Computed values

Formula, Symmetry, Case, Functional, Remark, "Lattice thermal conductivity κL (300 K, 1e17 defects/cm³) [W m-1 K-1]", Phonon heat conductivity for 1 × 10¹⁸ defects per cubic centimetre at 300 K [W m-1 K-1], Lattice thermal conductivity (LTC) with 1 × 10^19 defects/cm^3 at T = 300 K [W m-1 K-1], Phonon thermal conductivity at 300 K and a defect density of 1 × 10²⁰ cm⁻³ [W m-1 K-1]
3C-SiC, F-43m, "Ag on Si's site, neutral, 3 unpaired electrons", HSE06 (partly with r2SCAN force constants) + T-matrix and Boltzmann transport, "the same calculation in r2SCAN missed its lab check; leaves out scattering by the defect's spin or reorientation; may not be converged in the phonon mesh; from a small supercell, whose images affect the defect strongly", 536, 509, 411, 207